hydroxylated MgO(111), with 13.1 bridging OH per nm², band of the symmetric N-C stretch of CH3 bonded to N (3 modes per cell) at the reacting site after the step O-H* + Hf(NMe2)4 → O-Hf(NMe2)3* + HNMe2, 0.9 nm² cell; PBEsol (remark: not checked against measurements; the product may have lower forms); out-of-plane IR intensity per cell: 26 km/mol
bare Si0.5Ge0.5(100), with buckled dimers (p(2×2)), C atom (bonded to H and 2 C) of intact adsorbed acetylacetone (enol), coverage 0.82 per nm²; HSE06 ΔSCF on r2SCAN+rVV10 geometries (remark: one random arrangement of the alloy); BE(C 1s) relative to E$_{vac}$ of the surface prior to adsorption (single-line experimental calibration): 288.94 eV
uncovered (0001) face of ruthenium, band of the skeletal bend at N bonded to two C and two Ru (mixed with the rock of CH3 bonded to N; symmetric Ru-N stretch of N bonded to two C and two Ru; the highest in wavenumber of 3 such; one mode per cell) at the reacting site before the step NMe2* → MeN=CH2* + H* (earlier: NMe2 is adsorbed alone), 1.0 nm² cell; r2SCAN+rVV10 (remark: not checked against measurements); out-of-plane IR intensity per cell: 0.1 km/mol
Si$_{0.75}$Ge$_{0.25}$(001)/SiO$_{2}$ heterostructure with the Si$_{0.75}$Ge$_{0.25}$ epitaxially strained to Si, Ge vacancy (charge 0; 7.7 Å into the Si0.75Ge0.25 from the interface; nearest its centre are Ge at 2.0 Å, Si at 2.1 Å and Si at 2.1 Å) in a stack; PBEsol on HSE06 geometries (remark: atoms' shifts narrowly missed their lab check; one small model of the interface; the alloy is an ordered stand-in); defect-induced initial-state Si 2p core-level shift for one atom 3.7 Å from the defect center: 0.24 eV; defect-induced Si 2p BE shift without final-state effects (mean of 4 atoms 3.8 Å from the defect center): -0.04 eV; defect-induced Si 2p BE shift without final-state effects (mean of 4 atoms 3.9 Å from the defect center): -0.07 eV; defect-induced initial-state Ge 2p core-level shift for one atom 4.4 Å from the defect center: -0.04 eV
hydroxylated (-111) face of monoclinic-phase HfO$_{2}$ bearing 2.3 terminal and 2.3 bridging OH groups per square nanometer, Br atom (bonded to Si, and to Hf of the surface; one of 2 alike) of intact adsorbed SiBr4, coverage 0.76 per nm²; PBEsol ΔSCF on r2SCAN+rVV10 geometries (remark: not checked against measurements; partly dissociated, with a bond stretched by over 18%; at best metastable, as a reacted form is lower); Br 3d5/2 XPS chemical shift referenced to the Br atom bonded to Si in the free SiBr$_{4}$ molecule: -2.40 eV
β-Si3N4 (P63/m), Tc on Si's site, charge 0, spin 1/2, about Cs symmetry, nucleus: Si with 4 N at 1.71 to 1.75 Å, 3.01 Å from the atom with the most spin, mean of 2 alike; HSE06; local spin population from Voronoi analysis: 0.004 electrons; d-orbital spin population in the atom's PAW sphere: 0.002 electrons
the aqueous reaction H3PO4 + Zn(OH)(SeH)(H2O)2 → Zn(OH)(OP(O)(OH)2)(H2O)2 + SeH2, undissociated molecules at 1 mol/L in pure water, no explicit solvent; PBE0-D3(BJ)/SMD//B3LYP-D4 (remark: checked against only a few measurements); free-energy change ΔG from reactants to products at 25 °C: -6.0 kJ/mol
hydroxylated α-cristobalite SiO$_{2}$(101) (single silanols, 4.9 OH/nm²), N atom (in C4H12NO3Si; bonded to 2 C and Si; accepting an H bond from O) of the adsorbed product of the step O-SiH2(NEt2)* + O3 → O-SiH(NEt2)(OOOH)* (earlier: SiH2(NEt2)2 binds at O-H and loses NEt2 as HNEt2), coverage 0.61 per nm²; r2SCAN ΔSCF on r2SCAN+rVV10 geometries (remark: its lab check passed, but had no case like this; the product may have lower forms); BE(N 1s) relative to E$_{vac}$ of the surface prior to adsorption (single-line experimental calibration): 404.36 eV